MgAg₂In intermetallic [Fm-3m, #225] by DFT-PBEsol -> heat of formation -0.19 eV atom⁻¹
cesium potassium zinc antimonide Cs₂K₂ZnSb₂ [R-3m, #166], As(Sb) defect, on 1 of 8 sublattice sites by DFT-PBEsol -> substitution energy 0.03 eV
gold antimonide Au₈Sb, (110) film, thickness of about 13 Å, with substitution of the outermost Au by Cu by DFT-PBEsol -> work function 4.37 eV
silver telluride Ag₂Te₃ [Immm, #71], (001) surface, 14.9 Å thick film by DFT-r2SCAN -> work function 5.12 eV
barium niobium oxide BaNb₂O₆ [Pbam, #55], Pb(Nb) defect, doped with 25% lead by DFT-PBEsol (remark: doubtful: the moment doesn't fit the electron count, so bands are partly filled on this k-mesh) -> net spin magnetic moment per cell 0.591 μ_B, largest local magnetic moment (spin contribution) 0.153 μ_B
Sc₃Rh₂ intermetallic [P-3m1, #164] by PET-OMat-S (machine-learned potential) -> bulk modulus K 102 GPa
barium indium germanide Ba₃In₄Ge₂ [C2/m, #12] by DFT-HSE06 (remark: doubtful: it includes the strain energy of another functional's geometry) -> heat of formation -0.52 eV atom⁻¹
lanthanum zirconium titanium silicide La₄Zr₃TiSi₄ [I-42m, #121] by TPSS -> mean density of states in a window of roughly ±0.4 eV centred on E_F 1.213 states/eV per atom
Sr₂InSn intermetallic [P2₁/m, #11], (100) surface, 18.7 Å thick film by DFT-PBEsol -> surface energy 0.70 J m⁻²
titanium vanadium carbide TiV₂C₂ [Immm, #71], (010) surface, 8.0 Å thick film by DFT-PBEsol -> work function 4.13 eV
Nb2Cr [I4/mmm], neutral O interstitial, 27-atom cell by DFT-PBEsol -> mean density of states in a window of roughly ±0.4 eV centred on E_F 0.946 states/eV per atom
magnesium zinc selenide MgZnSe₂ [Pmn2₁, #31], (100) surface, 4.1 Å thick film by DFT (LDA) -> E_vac − E_VBM 6.34 eV